DFT results

## NH3 on the monoclinic HfO2(-111) facet, hydroxylated with 2.3 terminal and 2.3 bridging OH per nm² and carrying 2.3 H2O per nm², associative (non-dissociative) adsorption at 0.76 nm⁻²
r2SCAN+rVV10 results
E_def(surface): 0.23 eV
adsorbate contribution to the deformation energy: 0.01 eV
interaction energy between the deformed adsorbate and the deformed surface: -1.44 eV
nonlocal dispersion contribution to the adsorption energy: -0.17 eV
ΔZPVE upon adsorption: 0.12 eV
highest-frequency harmonic mode of the adsorbate: 3576 cm^-1

## bare C54-phase TiSi2(001), Si atom (bonded to H, and to 2 Si and 2 Ti of the surface) of intact adsorbed Si2H6, θ = 0.64 nm⁻²
r2SCAN ΔSCF on r2SCAN+rVV10 geometries results
remark: not checked against measurements; the thin slab distorts; the surface is metastable, as it has a lower form; partly dissociated, with a bond stretched by over 18%; at best metastable, as a reacted form is lower
Si 2p3/2 CLS (reference: Si bonded to 3 H and Si in Si2H6 gas, adsorbate-free surface WF added): -3.01 eV
Si 2p3/2 BE shift due to initial-state effects (reference: Si attached to 3 H and one other Si in an isolated Si2H6 molecule, after addition of the work function of the surface without adsorbate): 0.32 eV
core-hole screening contribution to the Si 2p3/2 XPS shift from Si coordinated to 3 H and Si in Si2H6 vapor with the pre-adsorption surface work function added: -3.33 eV

## clean Rh(111), N atom (bonded to 2 C and Zr, and to Rh of the surface; one of 3 alike) of intact adsorbed ZrCp(NMe2)3, θ = 1.01 nm⁻²
r2SCAN on r2SCAN+rVV10 geometries results
atoms-in-molecules (AIM) charge on N in the ground state: -1.17 e
QTAIM charge of N in the presence of the core hole, including the hole's charge: -1.18 e
change in adsorbate Bader electron population from the ground state to the core-hole state (overestimates electron transfer): 0.69

## a-InGaZnO (In:Ga:Zn = 1:2:1), O atom (bonded to 2 Ga and 2 Zn; to 2 Ga and 1 Zn without the defect; 2.99 Å from the defect) at an O vacancy (charge 0; the missing O was bonded to 3 Ga; nearest metals Ga at 1.6 Å, Ga at 1.8 Å, Ga at 2.4 Å, Zn at 2.7 Å and Ga at 3.5 Å)
r2SCAN results
remark: not checked against measurements; a learned potential made the glass; with the core hole its sign may differ
initial-state O 1s core-level binding energy shift relative to the O average in the defect-free film: -0.11 eV
O 1s binding energy shift in the initial-state approximation, relative to the same atom without the defect: -0.23 eV

## La3GaBr3 (space group Pm-3m), r2SCAN-relaxed structure
HSE06 + Boltzmann transport with a constant mean free path results
remark: the same calculation in r2SCAN missed its lab check; without dispersion, so weakly bound layers or chains may lie too far apart
ordinary Hall coefficient R_0 in the weak-field limit at 295 K (negative for electron-like carriers): -8.19 ×10⁻¹⁰ m³/C

## a-InGaZnO (In:Ga:Zn = 5:1:6), O atom (bonded to 4 In; 2.54 Å from the defect) at interstitial H (charge -1; as H on metal; nearest metals In at 1.9 Å, In at 1.9 Å, In at 2.8 Å, Zn at 3.0 Å and Zn at 3.2 Å)
r2SCAN results
remark: not checked against measurements; a learned potential made the glass; usually not the lowest form at this charge; without the cell's charged background, about 0.2 eV higher per unit of positive charge; with the core hole its sign may differ
initial-state O 1s core-level binding energy shift relative to the O average in the defect-free film: 0.56 eV
O 1s binding energy shift in the initial-state approximation, relative to the same atom without the defect: 0.27 eV

## amorphous Al2O3 with 7.2 OH per nm², reaction O-H* + Hf(MeCp)2Me2 → O-Hf(MeCp)Me2* + MeCpH (Hf(MeCp)2Me2 = dimethylbis(methylcyclopentadienyl)hafnium), 2.22 nm² cell
rev-vdW-DF2//r2SCAN+rVV10 results
remark: not checked against measurements; one patch of a glass that a learned potential made; the slab has a lower form
energy of the adsorbed products relative to the separated reactants: -0.86 eV
reaction energy from the separated reactants to the separated products: -0.29 eV
gaseous product desorption energy: 0.57 eV

## dissociative ionization of gaseous Co(SiCl3)(CO)4 to Co(SiCl3)(CO)3⁺ + CO + 2e⁻ by electron impact
ωB97M-V//ωB97X-D3(BJ) results
remark: not checked against measurements; far from the other functionals; the double hybrid and the other functionals disagree
thermodynamic threshold energy at 0 K: 8.69 eV

## a-SiOCN containing 11 at.% H (Si40O40N18C10H14 cell), one NO molecule
transition-state theory on r2SCAN+rVV10 results
remark: not checked against measurements; the glass is a bond-switching model; the search can miss sites where the gas takes an electron or reacts; uncertain by an order of magnitude or more; a real film may be far more permeable; in some cells the top is approximate, as no saddle converged, or the gas only turns or shifts at the saddle
log10 of the permeation coefficient in mol/(m·s·Pa) (low-pressure limit, 200 °C, median of 5 cells): -19.9
log10 of the permeation coefficient in mol/(m·s·Pa) (low-pressure limit, 400 °C, median of 5 cells): -18.4

## gas-phase dissociation SiF4(PMe3)⁺ (in loosely held pieces) → SiF3(PMe3)⁺ + F
ωB97M-V//ωB97X-D3(BJ) results
remark: not checked against measurements
ΔE_diss(0 K): 3.54 eV

## the second transition state in the aqueous cleavage of the Si-O bond of Si(OH)3-OSi(OH)3 (a cluster model of SiO2) by acid hydrolysis with H3O⁺, 4 further explicit waters, etchant at 1 mol/L, associative path; at this point: H transfer
ωB97M-V/SMD//B3LYP-D4 results
Wiberg bond order (WBO) of the silicon–oxygen bond to the leaving group: 0.44
IAO charge on the central Si atom: 1.89 e
leaving O atom charge (IAO): -0.90 e

## Mo + W system (two neutral atoms in free space), lowest-energy electronic state found
scalar-relativistic r2SCAN results
ε_HOMO(R = 0.8 Å): -3.20 eV
ε_HOMO(R = 0.9 Å): -3.43 eV
ε_HOMO(R = 1 Å): -3.51 eV
ε_HOMO(R = 1.1 Å): -3.55 eV
ε_HOMO(R = 1.2 Å): -3.59 eV
ε_HOMO(R = 1.3 Å): -3.67 eV

## RuTi (space group Pm-3m), substitutional Al on the Ru site, Δμ_i ≤ 0 and vacancy E_f ≥ 0 as the only bounds on the rich limits, no limits from other compounds
r2SCAN results
remark: not checked against measurements
heat of solution of bulk aluminum at the Ru-rich limit: 1.05 eV
heat of solution of bulk aluminum at the Ti-rich limit: -0.65 eV

## Ni5Al3 (space group Cmmm), averaged over crystallographic orientations, no grain boundaries, Fuchs-Sondheimer p = 0, b > a
PBEsol + a Boltzmann size-effect model results
remark: not checked against measurements; its bulk resistivity comes from a calculation that missed its lab check
electrical resistivity at T = 295 K for a square cross-section interconnect line with 5 nm width: 40.0 uOhm cm
electrical resistivity at T = 295 K for a square cross-section interconnect line with 10 nm width: 26.6 uOhm cm
electrical resistivity at T = 295 K for a square cross-section interconnect line with 20 nm width: 19.9 uOhm cm
electrical resistivity at T = 295 K for a square cross-section interconnect line with 50 nm width: 15.9 uOhm cm

## gas-phase ion-pair formation e⁻ + InMe(OiPr) → In(OiPr)⁺ + CH3⁻ + e⁻
PBE0-D3(BJ)//ωB97X-D3(BJ) results
remark: not checked against measurements
thermodynamic threshold energy at 0 K: 8.81 eV

## silanol-terminated SiO2(101) in the α-cristobalite structure, α_OH = 4.9 OH/nm² (single silanols only), reaction Hf-O-H* + SiMe3(NMe2) → Hf-O-SiMe3* + HNMe2 (next cycle's ligand exchange; following O-H* + HfCl4 → O-HfCl3* + HCl and then O-HfCl3* + H2O → O-HfCl2(OH)* + HCl and then O-HfCl2(OH)* + H2O → O-HfCl(OH)2* + HCl and then O-HfCl(OH)2* + H2O → O-Hf(OH)3* + HCl; the grafted Hf is bonded to one O and one OH of the surface), 1.63 nm² simulation cell
HSE06-D3(BJ)//r2SCAN+rVV10 results
remark: r2SCAN+rVV10 missed its lab check on barriers; the barrier may be largely the molecule's release from another site
E_a from the adsorbed state: 0.63 eV
transition-state energy relative to the separated reactants: -0.26 eV
E_a,rev (from adsorbed products): 1.11 eV
E_a,overall incl. desorption (largest energy increase from any state to a later one): 0.63 eV